Calculated properties

CH₃ on W(110), 1.14 nm² cell
functional: r²SCAN+rVV10//rev-vdW-DF2
mean adsorption energy per adsorbate (negative if bound) (12.3 per nm²): -1.65 eV

adlayer of tmeda on Si-terminated CoSi2(111), 1.12 nm² cell, tmeda: tetramethylethylenediamine
functional: optB88-vdW//rev-vdW-DF2
remark: not checked against measurements
mean adsorption energy per adsorbate (negative if bound) (0.9 per nm²): -1.70 eV
mean adsorption energy per adsorbate (negative if bound) (1.8 per nm²): -1.44 eV
mean adsorption energy per adsorbate (negative if bound) (2.7 per nm²): -1.42 eV

NO adlayer on the Si/Ti-terminated C54-TiSi₂(131) surface (a < b < c), 1.11 nm² cell
functional: r²SCAN+rVV10//rev-vdW-DF2
remark: not checked against measurements; lies above a mixture of thinner and denser layers in rev-vdW-DF2
mean adsorption energy per adsorbate (negative if bound) (4.5 per nm²): -3.15 eV

NH₃* on Al-terminated γ-TiAl(110), 1.37 nm² cell
functional: optB88-vdW//rev-vdW-DF2
remark: not checked against measurements
mean adsorption energy per adsorbate (negative if bound) (0.7 per nm²): -0.88 eV
mean adsorption energy per adsorbate (negative if bound) (2.9 per nm²): -0.73 eV
mean adsorption energy per adsorbate (negative if bound) (4.4 per nm²): -0.61 eV
mean adsorption energy per adsorbate (negative if bound) (5.8 per nm²): -0.52 eV

adlayer of COD on Pt(111), 1.69 nm² cell, cod: 1,5-cyclooctadiene
functional: rev-vdW-DF2
remark: not checked against measurements; lies above a mixture of thinner and denser layers in rev-vdW-DF2
mean adsorption energy per adsorbate (negative if bound) (2.4 per nm²): -1.91 eV

NO-covered Si-terminated IrSi(011) (cell axes b < a < c), 1.57 nm² cell
functional: RPBE//rev-vdW-DF2
remark: not checked against measurements; the surface itself rearranges
mean adsorption energy per adsorbate (negative if bound) (6.4 per nm²): -0.95 eV
mean adsorption energy per adsorbate (negative if bound) (7.6 per nm²): -0.88 eV

an adlayer of CH3 on Ru/Si-terminated CsCl-type RuSi(110), 0.97 nm² cell
functional: RPBE//rev-vdW-DF2
remark: not checked against measurements
mean adsorption energy per adsorbate (negative if bound) (10.3 per nm²): -0.87 eV

an adlayer of CH3 on N-terminated ε-TaN(10-11), 1.12 nm² cell
functional: RPBE//rev-vdW-DF2
remark: not checked against measurements; a forced packing, past saturation
mean adsorption energy per adsorbate (negative if bound) (11.6 per nm²): -1.09 eV
mean adsorption energy per adsorbate (negative if bound) (12.5 per nm²): -0.86 eV
mean adsorption energy per adsorbate (negative if bound) (13.4 per nm²): -0.58 eV

NH₃ on Al₃Sc(111) with mixed Al/Sc termination, 1.16 nm² cell
functional: r²SCAN+rVV10//rev-vdW-DF2
remark: not checked against measurements; at best metastable in rev-vdW-DF2; a forced packing, past saturation
mean adsorption energy per adsorbate (negative if bound) (6.0 per nm²): -0.49 eV

an adlayer of PF3 on Si-terminated Mo5Si3(110), 1.01 nm² cell
functional: r²SCAN+rVV10//rev-vdW-DF2
remark: not checked against measurements
mean adsorption energy per adsorbate (negative if bound) (1.0 per nm²): -1.50 eV
mean adsorption energy per adsorbate (negative if bound) (2.0 per nm²): -1.51 eV
mean adsorption energy per adsorbate (negative if bound) (3.0 per nm²): -1.52 eV
mean adsorption energy per adsorbate (negative if bound) (4.0 per nm²): -1.23 eV

an adlayer of CH3 on Cu(111), 0.9 nm² cell
functional: rev-vdW-DF2
remark: at best metastable in rev-vdW-DF2; a forced packing, past saturation
mean adsorption energy per adsorbate (negative if bound) (11.1 per nm²): -1.13 eV

an adlayer of CO on Co(0001), 0.85 nm² cell
functional: RPBE//rev-vdW-DF2
remark: not checked against measurements; the surface itself rearranges; a forced packing, past saturation
mean adsorption energy per adsorbate (negative if bound) (16.5 per nm²): -0.28 eV

1,3-cyclohexadiene overlayer on ruthenium(10-15), 1.35 nm² cell, chd: 1,3-cyclohexadiene
functional: RPBE//rev-vdW-DF2
remark: not checked against measurements; a forced packing, past saturation
mean adsorption energy per adsorbate (negative if bound) (3.7 per nm²): 0.10 eV

overlayer of CH₃ on Al-terminated RuAl(100), 1.07 nm² cell
functional: optB88-vdW//rev-vdW-DF2
remark: not checked against measurements
mean adsorption energy per adsorbate (negative if bound) (0.9 per nm²): -2.38 eV
mean adsorption energy per adsorbate (negative if bound) (2.8 per nm²): -2.36 eV
mean adsorption energy per adsorbate (negative if bound) (5.6 per nm²): -2.33 eV
mean adsorption energy per adsorbate (negative if bound) (6.5 per nm²): -2.28 eV
mean adsorption energy per adsorbate (negative if bound) (7.4 per nm²): -2.23 eV
mean adsorption energy per adsorbate (negative if bound) (8.4 per nm²): -2.15 eV

PF₃ adlayer on the Si-terminated MoSi₂(112) surface (tetragonal phase), 1.24 nm² cell
functional: RPBE//rev-vdW-DF2
remark: not checked against measurements; the surface itself rearranges
mean adsorption energy per adsorbate (negative if bound) (4.8 per nm²): 0.29 eV

overlayer of AlF on Al-terminated Al₃Ti(110), 1.4 nm² cell
functional: r²SCAN+rVV10//rev-vdW-DF2
remark: not checked against measurements; lies above a mixture of thinner and denser layers in rev-vdW-DF2
mean adsorption energy per adsorbate (negative if bound) (4.3 per nm²): -2.40 eV

overlayer of CO on Si-terminated NbSi₂(10-12), 1.53 nm² cell
functional: RPBE//rev-vdW-DF2
remark: not checked against measurements
mean adsorption energy per adsorbate (negative if bound) (0.7 per nm²): -1.02 eV
mean adsorption energy per adsorbate (negative if bound) (2.0 per nm²): -0.95 eV
mean adsorption energy per adsorbate (negative if bound) (3.9 per nm²): -0.84 eV
mean adsorption energy per adsorbate (negative if bound) (5.9 per nm²): -0.72 eV
mean adsorption energy per adsorbate (negative if bound) (6.5 per nm²): -0.64 eV
mean adsorption energy per adsorbate (negative if bound) (7.8 per nm²): -0.54 eV

overlayer of N(CH₃)₃ on Al-terminated Ni₂Al₃(10-11), 1.21 nm² cell
functional: rev-vdW-DF2
remark: not checked against measurements
mean adsorption energy per adsorbate (negative if bound) (0.8 per nm²): -1.11 eV
mean adsorption energy per adsorbate (negative if bound) (1.7 per nm²): -1.04 eV
mean adsorption energy per adsorbate (negative if bound) (2.5 per nm²): -0.98 eV

PF₃-covered Si-terminated PtSi(011) (cell axes b < a < c), 1.58 nm² cell
functional: RPBE//rev-vdW-DF2
remark: not checked against measurements; lies above a mixture of thinner and denser layers in rev-vdW-DF2
mean adsorption energy per adsorbate (negative if bound) (1.3 per nm²): 0.14 eV
mean adsorption energy per adsorbate (negative if bound) (1.9 per nm²): 0.17 eV
mean adsorption energy per adsorbate (negative if bound) (2.5 per nm²): 0.06 eV
mean adsorption energy per adsorbate (negative if bound) (3.2 per nm²): 0.10 eV
mean adsorption energy per adsorbate (negative if bound) (3.8 per nm²): 0.04 eV
mean adsorption energy per adsorbate (negative if bound) (4.4 per nm²): 0.15 eV

AlF on RhAl(110) with mixed Al/Rh termination, 1.01 nm² cell
functional: r²SCAN+rVV10//rev-vdW-DF2
remark: not checked against measurements
mean adsorption energy per adsorbate (negative if bound) (11.9 per nm²): -3.05 eV

CH₃ on Rh(211), 1.07 nm² cell
functional: rev-vdW-DF2
mean adsorption energy per adsorbate (negative if bound) (0.9 per nm²): -2.43 eV
mean adsorption energy per adsorbate (negative if bound) (2.8 per nm²): -2.42 eV
mean adsorption energy per adsorbate (negative if bound) (5.6 per nm²): -2.22 eV
mean adsorption energy per adsorbate (negative if bound) (7.5 per nm²): -2.14 eV
mean adsorption energy per adsorbate (negative if bound) (8.4 per nm²): -2.05 eV
mean adsorption energy per adsorbate (negative if bound) (9.4 per nm²): -1.96 eV

an adlayer of C6H6 on Si-terminated tetragonal WSi2(112), 1.66 nm² cell
functional: optB88-vdW//rev-vdW-DF2
remark: not checked against measurements; a forced packing, past saturation; lies above a mixture of thinner and denser layers in rev-vdW-DF2
mean adsorption energy per adsorbate (negative if bound) (3.0 per nm²): -0.08 eV

NO on CoSi(100) with mixed Co/Si termination, 1.17 nm² cell
functional: r²SCAN+rVV10//rev-vdW-DF2
remark: not checked against measurements; the surface itself rearranges; the slab's lower magnetic state isn't used
mean adsorption energy per adsorbate (negative if bound) (10.2 per nm²): -1.75 eV

AlF on NiAl(110) with mixed Al/Ni termination, 0.94 nm² cell
functional: r²SCAN+rVV10//rev-vdW-DF2
remark: not checked against measurements; lies above a mixture of thinner and denser layers in rev-vdW-DF2
mean adsorption energy per adsorbate (negative if bound) (4.3 per nm²): -2.74 eV
mean adsorption energy per adsorbate (negative if bound) (6.4 per nm²): -2.85 eV
mean adsorption energy per adsorbate (negative if bound) (11.7 per nm²): -2.82 eV

overlayer of NO on Si-terminated TaSi₂(10-12), 1.53 nm² cell
functional: rev-vdW-DF2
remark: not checked against measurements; the surface itself rearranges; at best metastable in rev-vdW-DF2; the program warned about an electronic state
mean adsorption energy per adsorbate (negative if bound) (9.8 per nm²): -2.09 eV

CH₃ on IrAl(110) with mixed Al/Ir termination, 1.02 nm² cell
functional: r²SCAN+rVV10//rev-vdW-DF2
remark: not checked against measurements
mean adsorption energy per adsorbate (negative if bound) (9.8 per nm²): -1.77 eV
mean adsorption energy per adsorbate (negative if bound) (10.8 per nm²): -1.63 eV
mean adsorption energy per adsorbate (negative if bound) (11.7 per nm²): -1.50 eV

an adlayer of CH3 on Mo(110), 1.12 nm² cell
functional: rev-vdW-DF2
remark: at best metastable in rev-vdW-DF2; a forced packing, past saturation
mean adsorption energy per adsorbate (negative if bound) (12.5 per nm²): -1.58 eV

layer of CH₃ adsorbed on the silicon-terminated (021) face of ZrSi₂ (indexed with c < a < b), 0.92 nm² cell
functional: optB88-vdW//rev-vdW-DF2
remark: not checked against measurements; the surface itself rearranges; may be far too high, as forms that rebuild the surface were set aside
mean adsorption energy per adsorbate (negative if bound) (9.8 per nm²): -2.07 eV
mean adsorption energy per adsorbate (negative if bound) (10.9 per nm²): -1.94 eV

an adlayer of NH3 on Al-terminated θ-CuAl2(001), 1.46 nm² cell
functional: RPBE//rev-vdW-DF2
remark: not checked against measurements; at best metastable in rev-vdW-DF2; the program warned about an electronic state
mean adsorption energy per adsorbate (negative if bound) (6.8 per nm²): -0.11 eV

overlayer of CO on Si-terminated NiSi₂(111), 1.15 nm² cell
functional: rev-vdW-DF2
remark: not checked against measurements
mean adsorption energy per adsorbate (negative if bound) (0.9 per nm²): -0.26 eV
mean adsorption energy per adsorbate (negative if bound) (3.5 per nm²): -0.35 eV
mean adsorption energy per adsorbate (negative if bound) (5.2 per nm²): -0.35 eV

C₂H₄ adlayer on Si-terminated MnP-type RhSi(011) (b < a < c), 1.58 nm² cell
functional: RPBE//rev-vdW-DF2
remark: not checked against measurements; the surface itself rearranges; at best metastable in rev-vdW-DF2; a forced packing, past saturation
mean adsorption energy per adsorbate (negative if bound) (6.9 per nm²): 0.68 eV

an adlayer of chd on Ir(111), 1.61 nm² cell, chd: 1,3-cyclohexadiene
functional: r²SCAN+rVV10//rev-vdW-DF2
remark: not checked against measurements; a forced packing, past saturation
mean adsorption energy per adsorbate (negative if bound) (3.1 per nm²): -2.05 eV
mean adsorption energy per adsorbate (negative if bound) (5.0 per nm²): -0.68 eV